Simulation summary

When monoclinic ordered Sn₀.₂₅Ge₀.₇₅Se₀.₂₅Te₀.₇₅ (Pm) (biaxially strained by -1% in the (001) plane) is calculated with r2SCAN+rVV10, the longest Ge–neighbour distance in the first coordination sphere is 2.799 Å and the εzz (z normal to the (001) plane) is 0.401 %.
When Cu2HgGeTe2SSe (Cm) (-1.2% uniaxial strain along [001]) is calculated with r²SCAN, the longest Ge–neighbour distance in the first coordination sphere is 2.597 Å and the average Poisson strain is 0.355 %.
When orthorhombic Ag₂GeTe₂S (Cmc2₁) (at 3 GPa) is calculated with r²SCAN, the longest Ge–neighbour distance in the first coordination sphere is 2.517 Å and the volume change is -5.659 %.
We ran HSE06 on monoclinic ordered Si₀.₅Sn₀.₂₅Ge₀.₂₅ (Cc) (uniaxial strain ε = +2% along [001]) and found that its longest Ge–neighbour distance in the first coordination sphere is 2.655 Å and its average Poisson strain is -0.397 %.
We ran r²SCAN on orthorhombic GeSi₂ (Imma) and found that its longest Ge–neighbour distance in the first coordination sphere is 2.433 Å.
We ran PBEsol on SnPbGe3Si3 (Pm) (-1.6% biaxial strain in the (001) plane) and found that its longest Ge–neighbour distance in the first coordination sphere is 2.632 Å and its εzz (z normal to the (001) plane) is 0.841 %.
When Ge2Si (Imm2) (-3% uniaxial strain along [001]) is calculated with PBEsol, the longest Ge–neighbour distance in the first coordination sphere is 2.445 Å and the average Poisson strain is 0.886 %.
When monoclinic ordered Cs₂Si₀.₅Ge₀.₅S₃ (Cm) (at 2 GPa) is calculated with HSE06, the longest Ge–neighbour distance in the first coordination sphere is 2.282 Å and the volume change is -10.31 %.
We ran HSE06 on orthorhombic Cs₂GeP₂ (Ibam) (biaxially strained by -1.2% in the (100) plane) and found that its longest Ge–neighbour distance in the first coordination sphere is 2.354 Å and its εzz (z normal to the (100) plane) is 0.998 %.
We ran r2SCAN+rVV10 on SnGe3O4 (P1) and found that its longest Ge–neighbour distance in the first coordination sphere is 1.952 Å.
When orthorhombic zirconium germanate (ZrGeO₄) (Cmmm) is calculated with HSE06, the longest Ge–neighbour distance in the first coordination sphere is 1.954 Å.
We ran HSE06 on thortveitite-type scandium pyrogermanate (C2/m) (biaxially strained by +1.5% in the (100) plane) and found that its longest Ge–neighbour distance in the first coordination sphere is 1.771 Å and its εzz (z normal to the (100) plane) is -1.506 %.
We ran r²SCAN on orthorhombic ordered Sr₃Si₀.₅Ge₀.₅O (Imm2) and found that its longest Ge–neighbour distance in the first coordination sphere is 3.982 Å.
When orthorhombic hafnium germanate (HfGeO₄) (Cmmm) is calculated with r²SCAN, the longest Ge–neighbour distance in the first coordination sphere is 1.952 Å.
When orthorhombic ordered Hf₀.₂₅Zr₀.₂₅Ti₀.₅TaGe (Amm2) (at 8 GPa) is calculated with r²SCAN, the longest Ge–neighbour distance in the first coordination sphere is 2.759 Å and the volume change is -4.492 %.
When orthorhombic Si₄C₃Ge (Pmm2) is calculated with r²SCAN, the longest Ge–neighbour distance in the first coordination sphere is 2.336 Å.
We ran r²SCAN on monoclinic copper germanium sulfide (Cc) (biaxially strained by -1.5% in the (001) plane) and found that its longest Ge–neighbour distance in the first coordination sphere is 2.357 Å and its εzz (z normal to the (001) plane) is 1.047 %.
We ran r²SCAN on orthorhombic cobalt digermanide (CoGe₂) (Cmce) (biaxially strained by -1.5% in the (001) plane) and found that its longest Ge–neighbour distance in the first coordination sphere is 3.011 Å and its εzz (z normal to the (001) plane) is 1.006 %.
We ran r²SCAN on orthorhombic ordered Ge₀.₅Si₀.₅O₂ (Cmmm) (biaxially strained by -1% in the (001) plane) and found that its longest Ge–neighbour distance in the first coordination sphere is 1.894 Å and its εzz (z normal to the (001) plane) is 0.582 %.
When orthorhombic platinum monogermanide (biaxially strained by +1.5% in the (100) plane) is calculated with r²SCAN, the longest Ge–neighbour distance in the first coordination sphere is 2.690 Å and the εzz (z normal to the (100) plane) is -1.517 %.
When orthorhombic ordered SrRu₂GeAs₀.₅P₀.₅ (Amm2) (biaxially strained by +1% in the (100) plane) is calculated with r²SCAN, the longest Ge–neighbour distance in the first coordination sphere is 2.439 Å and the εzz (z normal to the (100) plane) is -0.396 %.
When monoclinic ordered Sn₀.₅Ge₀.₅ (C2/m) (at 2 GPa) is calculated with r²SCAN, the longest Ge–neighbour distance in the first coordination sphere is 2.631 Å and the volume change is -3.349 %.
When monoclinic ordered Sn₀.₃₇₅Ge₀.₆₂₅ (Cm) (biaxially strained by +1% in the (001) plane) is calculated with r²SCAN, the longest Ge–neighbour distance in the first coordination sphere is 2.726 Å and the εzz (z normal to the (001) plane) is -0.642 %.